Computed values

crystal & space group & system & method & remark & result \\
\hline
silicon carbodiimide nitride & Aea2, No. 41 & Sc at the Si position (Sc$_{\mathrm{Si}}$) & DD-RSH-CAM & - & distance from the Sc atom to its nearest neighbour, N (charge -2) 2.10 Å; displacement of the Sc atom from the lattice site (charge -2) 0.50 Å \\
reaction Rh(CH2CHCHCH2)(Cp)* → Rh(CH2CHCCH2)(Cp)* + H* on Rh(211) precovered with 1.7 (Cp) per nm² & - & simulation cell of 1.78 nm² in the surface plane & optB88-vdW//rev-vdW-DF2 & the same calculation in rev-vdW-DF2 missed its lab check on clean surfaces' barriers; the layer rearranges into a higher form than its reference, and a lower one may exist; the search may have missed a lower arrangement of the layer & activation barrier from the adsorbed reactant 0.81 eV; energy of the transition state relative to the gas-phase reactant -1.91 eV \\
gallium mononitride & - & Be-Fe pair (Be$_{\mathrm{i}}$–Fe$_{\mathrm{Ga}}$), charge +1, spin 2, about Cs symmetry, nucleus: Ga with 4 N at 1.92 to 1.96 Å, 2.98 Å from the atom with the most spin, mean of 2 alike & HSE06 & the isotropic part lacks core polarization & principal ⁶⁹Ga hyperfine value (smallest in size) 7.79 MHz; principal ⁶⁹Ga hyperfine value (middle in size) 8.80 MHz; principal ⁶⁹Ga hyperfine value (largest in size) 10.8 MHz \\
regular Ge-Ge bond with added 2 H near the interface of GeO$_{2}$ on Ge(001) & - & 1.1 Å on the germanium side of interface no. 1 & HSE06 & one site in one model; a metastable level; the passivant doesn't stay bonded at the defect; its depth differs with its charge; this method missed its lab check & transition level above valence band of Ge (+2/+1) 0.43 eV \\
(101) face of low-cristobalite SiO$_{2}$ carrying 4.9 F atoms per nm² & - & recoil ejection of SiF from the surface, kick 50° from the outward normal at a random open azimuth to the group SiF as a whole, which has 3 Si-O bonds to the surface and whose Si lies 1.45 Å below the highest atom, 1.63 nm² cell at 0 K, one trajectory after a recoil of 29.55 eV & r²SCAN molecular dynamics & - & kinetic energy of the SiF along the normal (at 7.44 fs) 9.78 eV; kinetic energy of the SiF along the normal (at 17.27 fs) 5.60 eV; kinetic energy of the SiF along the normal (at 28.75 fs) 3.98 eV; kinetic energy of the SiF along the normal (at 40.65 fs) 3.32 eV; kinetic energy of the SiF along the normal (at 55.91 fs) 2.70 eV; kinetic energy of the SiF along the normal (at 71.71 fs) 1.88 eV \\
InGaZnO$_{4}$ with an amorphous structure & - & H atom (neighbours Ga at 1.63 Å (which has 4 O), In at 2.24 Å (5 O); nearest O at 2.49 and 2.52 Å) at an O vacancy with one H 4.1 Å away (charge -1; as H on metal; the missing O was bonded to 2 Ga and 1 Zn; the metals nearest to the vacant site are In at 2.0 Å, In at 2.1 Å, In at 2.4 Å, Ga at 2.8 Å and Ga at 3.5 Å) & r2SCAN & such values missed their lab check, which had only other elements; a learned potential made the glass; it may ionize in a larger cell; metals trap two of the electrons, and in HSE06 such forms are almost never as stable as charge +1 & quadrupole coupling C_Q of ²H 0.048 MHz; field-gradient asymmetry η 0.27 \\
ordered Hf$_{0.5}$Zr$_{0.5}$O$_{2}$ & Pc, No. 7 & H-Al pair (H$_{\mathrm{i}}$–Al$_{\mathrm{Hf}}$), polar orthorhombic phase, Hf and Zr in alternate (001) planes, charge -1, spin 1/2, about C1 symmetry, nucleus: Hf with 7 O at 2.06 to 2.34 Å, 3.28 Å from the atom with the most spin & r²SCAN on HSE06 geometries & this charge is never the stable one & net spin on the atom (in its Voronoi cell) 0.078 electrons \\
HfSiO4 & I41/amd & Ge migration by the interstitial mechanism, path: the lowest for long-range travel along one line, charge +4 & PBEsol & depends on the cell's size; a rival form or path lies close; not checked against measurements & lowest principal value of the saddle's elastic dipole less the ground state's orientation average (positive if it expands the crystal) -5.8 eV; middle principal value of the saddle's elastic dipole less the ground state's orientation average (positive if it expands the crystal) -3.8 eV; highest principal value of the saddle's elastic dipole less the ground state's orientation average (positive if it expands the crystal) 6.7 eV \\
elemental silicon & - & Zn-Zn pair (Zn$_{\mathrm{Si}}$–Zn$_{\mathrm{Si}}$), total magnetization (μB): 1 for q = -1, 0 for q = -2 & HISS & such barriers missed their lab check, and real ones can be far lower & classical capture barrier from the configuration-coordinate curves (electron capture at charge -1) 1.38 eV; Marcus capture barrier (electron capture at charge -1) 1.79 eV; Marcus capture barrier (hole capture at charge -2) 1.31 eV \\
Ta at the coincidence interface of Ir(111) with Si-terminated 3C-SiC(111) & - & one solute atom per 0.77 nm², matched at 4:3 surface cells, rotated by 30°, SiC strained by 1.9% and 1.9% & PBEsol & not checked against measurements; an idealized interface, with no sites tried inside the SiC & segregation energy from a substitutional site in bulk Ir (negative if bound) (most stable site) -0.28 eV \\
m-WO$_{3}$(001), clean surface & - & etch step HBr(g) → Br (on 1 W) + H (on 1 O) (HBr splitting its H-Br bond, starting over W and O), lateral cell area of 1.08 nm² & RPBE//r²SCAN+rVV10 & not checked against measurements & adsorption energy before reaction (negative if bound) 0.15 eV; reaction energy (from the separated reactants to the product) 0.23 eV \\
beta-Ga2O3 & C2/m & In on Ga's site next to interstitial O, charge -1, spin 1/2, on the Ga site with 6 O at a mean 2.00 Å, about C1 symmetry, nucleus: Ga with 6 O at 1.92 to 2.13 Å, 2.68 Å from the atom with the most spin & HSE06 & this charge is never the stable one & quadrupole coupling eQVzz/h of ⁶⁹Ga 18.6 MHz; field-gradient asymmetry η 0.55; net spin on the atom (in its Voronoi cell) -0.004 electrons; net s spin on the atom (in its PAW sphere) -0.001 electrons; net p spin on the atom (in its PAW sphere) -0.002 electrons; net d spin on the atom (in its PAW sphere) -0.001 electrons \\
hydroxylated monoclinic HfO2(-111), with 2.3 terminal OH and 2.3 bridging OH per nm² & - & band of the bend of OH bonded to two Hf (the 3rd highest in wavenumber of 5 such; 2 modes per cell) at the reacting site after the step O-H* + TiCl4 → O-TiCl3* + HCl, 1.3 nm² cell & r²SCAN+rVV10 & such values missed their lab check in r2SCAN+rVV10; the product may have lower forms & harmonic wavenumber of the band's lowest mode 919 cm-1; harmonic wavenumber of the band's highest mode 926 cm-1 \\
threefold-coordinated As with a dangling bond, bonded to one As, one Ga and one In, near the interface of Al$_{2}$O$_{3}$ on the As-terminated In$_{0.5}$Ga$_{0.5}$As(001) surface & - & 1.4 Å into the In0.5Ga0.5As from interface 2, the lower As-terminated (001) face of In0.5Ga0.5As against Al2O3, total charge 0, reaction: among the atoms of As-H + HF, a step that breaks As-H, As-H and Al-F and forms As-F and H-H & RPBE & one path at one site in one model; a more direct path may be much lower; more than one step, with one saddle converged; no saddle lies above both ends; not checked against measurements & energy of the transition state relative to the neutral passivated site alone and HF in the gas 0.85 eV \\
Si–N bond-breaking reaction of Si(NH$_{2}$)F$_{2}$-NHSiH$_{3}$ (a cluster representing silicon nitride) with HF and HCl in water & - & associative mechanism, 3 additional explicit waters, preformed etchant complex at 1 mol/L & LC-ωPBE-D3(BJ)/SMD//B3LYP-D4 & this method missed its lab check; probably overstates the barrier, as another protonated group would leave first; ωB97M-V's Si-N barriers are far below those from measured etch rates & Gibbs energy barrier at 25 °C (largest rise from the reactants or any minimum reached first) 63.4 kJ/mol; log10 of the Eyring rate per bond in s⁻¹ (25 °C, 1 mol/L of preassociated etchant) 1.7 \\
4H-SiC(0001):H (1 H per top Si) & - & band of the bend of SiH bonded to three C (10 modes per cell) at the reacting site before the step Si-H* + Hf(NMe2)4 → Si-Hf(NMe2)3* + HNMe2, lateral cell size 1.0 nm² & PBEsol & not checked against measurements; rough, from few k-points & infrared intensity (per cell, summed over both in-plane directions) 3300 km/mol \\
amorphous In-Ga-Zn-O (In:Ga:Zn = 1:4:1) & - & O atom (bonded to 1 In, 1 Ga and 1 Zn; 3.51 Å from the defect) at an O vacancy holding one H (charge -1; as H on metal; the missing O was bonded to 1 In and 2 Ga; nearest metals In at 1.8 Å, Ga at 1.8 Å, Ga at 2.4 Å, Ga at 3.2 Å and Ga at 3.3 Å) & HSE06 on r²SCAN geometries & such values missed their lab check; a learned potential made the glass; metals trap two of the electrons, and in HSE06 such forms are almost never as stable as charge +1 & quadrupole coupling C_Q of ¹⁷O -4.04 MHz \\
CuAl2 & I4/mcm & randomly placed Si atoms on Al sites, 6.2 per 100 lattice sites, or 9% of the Al sites & PBEsol & - & density of states at the Fermi level 0.31 states/(eV atom) \\
isolated Mn adatom on clean β-Mo$_{2}$N(001) & - & unreacted adsorbed state & RPBE & the same calculation in r2SCAN+rVV10 missed its lab check & binding energy against the free atom (positive if bound) 2.27 eV \\
surface-bound PH$_{3}$ on aluminum-terminated NiAl(100) & - & - & detailed balance with unit sticking on rev-vdW-DF2 & this method missed its lab check on binding energies & log10 of the desorption rate constant in s⁻¹ (200 °C) 6.7; log10 of the desorption rate constant in s⁻¹ (300 °C) 8.1; log10 of the desorption rate constant in s⁻¹ (400 °C) 9.1 \\
AlH(CH$_{3}$)$_{2}$(a) → Al(CH$_{3}$)$_{2}$(a) + H(a) on Al-terminated Al$_{3}$Ta(110) predosed to a coverage of 8.6 Cl atoms/nm² & - & simulation cell of 1.4 nm² in the surface plane & harmonic transition-state theory on rev-vdW-DF2 & this method missed its lab check on clean surfaces' barriers; the layer has a lower arrangement that the search missed; the surface itself rearranges; counts from the reactant's rearranged layer; may include a further rebuilding of the surface; the barrier may be too low, as DFT didn't follow the whole path & log10 of the reaction probability per collision from the gas (300 °C, if the layer doesn't block it) 0.0 \\
thermal ALD of iridium films on Ir(100) from Ir(CH$_{2}$CHCH$_{2}$)(CO)$_{3}$, with H$_{2}$ as the second reactant & - & doses: 10 Pa for 2 s then 100 Pa for 10 s, with 5 s purges & a mean-field microkinetic model on r²SCAN+rVV10//rev-vdW-DF2 (worse than guessing on published processes) & this model missed its lab check; the precursor already loosens a ligand as it lands; the model has no sink for the precursor's carbon, so any that stays limits growth; unlimited, CVD-like growth from an endless supply of gas, with solid C favoured & net Ir growth per cycle (400 °C) 47 atoms/nm² \\
the gas-phase oxidative addition Rh(hfac)(CO)2 + H2O → RhH(hfac)(OH)(CO)2 & - & hfac: hexafluoroacetylacetonate & ωB97X-D3(BJ) & - & activation entropy at 298 K and 1 bar (from separated reactants, singlet path) -131.9 J/(mol K); zero-point contribution to the activation enthalpy (from separated reactants, singlet path) -2.9 kJ/mol \\
[Cu(Me-amd)]2 + H$_{2}$O thermal ALD process for Cu on Cu(111) & - & doses: 10 Pa for 2 s then 100 Pa for 10 s, with 5 s purges, Me-amd: N,N'-dimethylacetamidinate & a mean-field microkinetic model on RPBE//rev-vdW-DF2 (worse than guessing on published processes) & this model missed its lab check; the precursor already loosens a ligand as it lands; the model has no sink for the precursor's carbon, so any that stays limits growth; no growth of Cu; that may be false, as this functional puts deposition too far uphill & net Cu growth per cycle (100 °C) 0.00 atoms/nm²; net Cu growth per cycle (200 °C) 0.00 atoms/nm²; net Cu growth per cycle (300 °C) 0.00 atoms/nm²; net Cu growth per cycle (400 °C) 0.12 atoms/nm² \\